Computed values

amorphous In-Ga-Zn oxide (In:Ga:Zn = 1:4:1), metal with a share of the trapped electrons at interstitial H (charge -1; with two electrons trapped on metals) / LAK on r²SCAN geometries (remark: such values missed their lab check; a learned potential made the glass; some sites may ionize in a larger cell; some sites include a lasting rearrangement of the glass; most sites are probably less stable than at charge +1) / average absolute value of e²qQ/h (C_Q) for ⁶⁷Zn at 6 such sites occupied by zinc 18.7 MHz / ⁶⁷Zn C_Q magnitude (min of 6 Zn sites) 9.0 MHz / highest absolute value of C_Q(⁶⁷Zn) across 6 Zn-occupied sites 26.0 MHz / 1σ width of the distribution of zinc-67 quadrupolar coupling (C_Q) magnitudes over 6 Zn sites 7.0 MHz
a-In–Ga–Zn–O with cation ratio In:Ga:Zn = 1:3:6, nearest metal to an H on metal at interstitial H (charge -1) / DFT (r2SCAN) (remark: such values missed their lab check; a learned potential made the glass; some sites include a lasting rearrangement of the glass; most sites probably have a lower form) / average absolute value of e²qQ/h (C_Q) for ⁶⁷Zn at 23 such sites occupied by zinc 20.8 MHz / ⁶⁷Zn C_Q magnitude (min of 23 Zn sites) 8.3 MHz / highest absolute value of C_Q(⁶⁷Zn) across 23 Zn-occupied sites 42.8 MHz / 1σ width of the distribution of zinc-67 quadrupolar coupling (C_Q) magnitudes over 23 Zn sites 7.8 MHz / site-averaged ⁶⁷Zn quadrupolar coupling magnitude abs(C_Q) over 18 sites bonded to 3 O and 1 H 22.0 MHz / site-averaged ⁶⁷Zn quadrupolar coupling magnitude abs(C_Q) over 5 sites bonded to 4 O and 1 H 16.5 MHz